Calculated properties

Formula; Space group; Case; Theory; Remark; Result
Sc2YN3; I4/mmm; -; TPSS; -; N(E) within ~0.2 eV of EF 0.019 states/eV per atom
TiNb2CN2; P-6m2; -; r2SCAN; -; N(E) within ~0.2 eV of EF 0.672 states/eV per atom
Cu3Au-type ScPt3; -; -; LDA (VWN); -; "N(E) within ~0.2 eV of EF 0.662 states/eV per atom; average band velocity magnitude at EF 4.004 10⁵ m/s"
Ta3HfC4; I4/mmm; -; r2SCAN; -; "N(E) within ~0.2 eV of EF 0.271 states/eV per atom; modulus of rigidity (Hill average) 225.7 GPa; VRH Young's modulus 547.1 GPa; elastic modulus C11 688.0 GPa; elastic modulus C12 134.2 GPa; elastic modulus C13 128.6 GPa"
NbMoCN; P3m1; -; r2SCAN; -; "N(E) within ~0.2 eV of EF 0.292 states/eV per atom; average band velocity magnitude at EF 3.446 10⁵ m/s; modulus of rigidity (Hill average) 198.2 GPa; VRH Young's modulus 495.2 GPa; elastic modulus C11 506.1 GPa; elastic modulus C12 231.2 GPa"
hcp Y; P63/mmc; +0.5% biaxial strain in the (0001) plane; PBE; -; "N(E) within ~0.2 eV of EF 1.927 states/eV per atom; average band velocity magnitude at EF 2.638 10⁵ m/s"
BaGe; Cmcm; on the lattice of BaSi; r2SCAN; -; "N(E) within ~0.2 eV of EF 0.269 states/eV per atom; average band velocity magnitude at EF 3.379 10⁵ m/s; direction-averaged Drude plasma frequency 1.837 eV; ρ × λ (directional average) 61.55 10⁻¹⁶ Ω m²"
MgCu2; P6/mmm; -; PBE+D3(BJ); -; "N(E) within ~0.2 eV of EF 0.337 states/eV per atom; average band velocity magnitude at EF 10.28 10⁵ m/s"
NbW3; Pm-3m; on the lattice of NbIr3; PBE; -; "N(E) within ~0.2 eV of EF 1.235 states/eV per atom; average band velocity magnitude at EF 4.174 10⁵ m/s"
LiPt3; Pm-3m; using the LiAu3 cell parameters; LDA; -; "N(E) within ~0.2 eV of EF 0.692 states/eV per atom; average band velocity magnitude at EF 4.500 10⁵ m/s"
TiSb2; I4/mcm; (001) biaxial strain, ε = +1.5%; PBEsol; doubtful; N(E) within ~0.2 eV of EF 0.292 states/eV per atom
WMoCAl; P3m1; -; r2SCAN; -; "N(E) within ~0.2 eV of EF 0.581 states/eV per atom; average band velocity magnitude at EF 3.526 10⁵ m/s; direction-averaged Drude plasma frequency 4.226 eV; in-plane Drude plasma frequency 4.756 eV; Drude plasma frequency for light polarized along c 2.887 eV; ρ × λ (directional average) 11.34 10⁻¹⁶ Ω m²"
nickeline (NiAs); P63/mmc; -; r2SCAN; -; "N(E) within ~0.2 eV of EF 0.476 states/eV per atom; average band velocity magnitude at EF 6.526 10⁵ m/s"
AlWC2; P-6m2; -; PBE; -; "N(E) within ~0.2 eV of EF 0.242 states/eV per atom; average band velocity magnitude at EF 7.779 10⁵ m/s"
ordered W0.5Mo0.5C; P-6m2; -; r2SCAN; -; "N(E) within ~0.2 eV of EF 0.165 states/eV per atom; average band velocity magnitude at EF 5.530 10⁵ m/s; direction-averaged Drude plasma frequency 3.667 eV; in-plane Drude plasma frequency 3.807 eV; Drude plasma frequency for light polarized along c 3.369 eV; ρ × λ (directional average) 21.26 10⁻¹⁶ Ω m²"
famatinite Cu3SbS4; -; under 4 GPa; r2SCAN; -; N(E) within ~0.2 eV of EF 0.105 states/eV per atom
NiAl3; R-3m; -; r2SCAN+rVV10; -; "N(E) within ~0.2 eV of EF 0.285 states/eV per atom; average band velocity magnitude at EF 7.032 10⁵ m/s"
BaAlSi; P-6m2; using the BaAlGe cell parameters; PBEsol; -; "N(E) within ~0.2 eV of EF 0.574 states/eV per atom; average band velocity magnitude at EF 4.219 10⁵ m/s; modulus of rigidity (Hill average) 37.15 GPa; VRH Young's modulus 88.09 GPa; elastic modulus C11 110.3 GPa; elastic modulus C12 28.74 GPa"
SrGa4; I4/mmm; -; r2SCAN+D3(BJ); -; N(E) within ~0.2 eV of EF 0.177 states/eV per atom
PtAlCu2; I-4m2; -; PBE; -; "N(E) within ~0.2 eV of EF 0.348 states/eV per atom; average band velocity magnitude at EF 7.951 10⁵ m/s"
PbSn2; Fm-3m; on the lattice of PtSn2; SCAN; doubtful; N(E) within ~0.2 eV of EF 0.378 states/eV per atom
CsCl-type LaHg; -; -; rSCAN; -; "N(E) within ~0.2 eV of EF 1.375 states/eV per atom; average band velocity magnitude at EF 3.229 10⁵ m/s"
Li3Si; Pm-3m; -; r2SCAN; -; "N(E) within ~0.2 eV of EF 0.491 states/eV per atom; average band velocity magnitude at EF 6.834 10⁵ m/s; direction-averaged Drude plasma frequency 7.103 eV; ρ × λ (directional average) 8.102 10⁻¹⁶ Ω m²"
β-LiAl; -; under 5 GPa; PBEsol; -; "N(E) within ~0.2 eV of EF 0.168 states/eV per atom; average band velocity magnitude at EF 5.370 10⁵ m/s; direction-averaged Drude plasma frequency 2.944 eV; ρ × λ (directional average) 31.59 10⁻¹⁶ Ω m²"
beta-brass (CuZn); Pm-3m; -; RPBE; -; "N(E) within ~0.2 eV of EF 0.259 states/eV per atom; average band velocity magnitude at EF 13.34 10⁵ m/s; direction-averaged Drude plasma frequency 9.475 eV; ρ × λ (directional average) 7.380 10⁻¹⁶ Ω m²"
YAu2Sn; Fm-3m; -; PBEsol; -; "N(E) within ~0.2 eV of EF 0.319 states/eV per atom; average band velocity magnitude at EF 10.34 10⁵ m/s; modulus of rigidity (Hill average) 18.34 GPa; VRH Young's modulus 51.97 GPa; elastic modulus C11 111.8 GPa; elastic modulus C12 100.8 GPa"
delta′-LiAl3; Pm-3m; -; PBE; -; "N(E) within ~0.2 eV of EF 0.323 states/eV per atom; average band velocity magnitude at EF 11.55 10⁵ m/s"
Pd3Cu3Sn2; P-6m2; using the Ni3Cu3Sn2 cell parameters; WC; -; N(E) within ~0.2 eV of EF 0.370 states/eV per atom
Be5Co; F-43m; -; PBEsol; -; "N(E) within ~0.2 eV of EF 0.458 states/eV per atom; modulus of rigidity (Hill average) 140.8 GPa; VRH Young's modulus 324.0 GPa; elastic modulus C11 329.6 GPa; elastic modulus C12 67.22 GPa; elastic modulus C44 147.5 GPa"
TiVC; R3m; -; r2SCAN+SOC; -; "N(E) within ~0.2 eV of EF 0.832 states/eV per atom; average band velocity magnitude at EF 2.842 10⁵ m/s"
RuCoNiAl3; P4mm; using the RuIrNiAl3 cell parameters; LDA; -; N(E) within ~0.2 eV of EF 0.417 states/eV per atom
CuRu3; P4/mmm; using the CuAl3 cell parameters; PBEsol; -; "N(E) within ~0.2 eV of EF 1.470 states/eV per atom; average band velocity magnitude at EF 3.358 10⁵ m/s; direction-averaged Drude plasma frequency 6.321 eV; in-plane Drude plasma frequency 7.021 eV; Drude plasma frequency for light polarized along c 4.614 eV; ρ × λ (directional average) 5.324 10⁻¹⁶ Ω m²"